We ran r2SCAN+rVV10 on Mg2GeSe3 (Imm2) and found that its volume is 21 Å³ per atom.
When CuCaSF (P4/nmm) is calculated with Boltzmann equation in r2SCAN, the share of the lattice thermal conductivity that is tunnelling between modes at 300 K by the Boltzmann equation in r2SCAN is 15.42 %, the ratio of the best direction's lattice thermal conductivity to the worst's at 300 K by the Boltzmann equation in r2SCAN is 2.68, the lattice thermal conductivity in its worst direction at 300 K by the Boltzmann equation in r2SCAN is 0.93 W/(m K), the mean width of the phonons, as a share of their frequency, at 300 K by the Boltzmann equation in r2SCAN is 7.99 % and the mean lattice thermal conductivity in r2SCAN at 300 K is 2 W/(m K).
We ran r2SCANh on Al8Ba4O15 (P6_322) and found that its calculated band gap is 3.5 eV.
When H-type La2Si2O7 (P-1) is calculated with r2SCAN0, of the electrons alone, at long wavelengths, the birefringence is 0.035 and the refractive index is 1.785. In the lab, La2Si2O7 (phase not stated) shows a refractive index of 1.752 (at 589 nm, least principal value).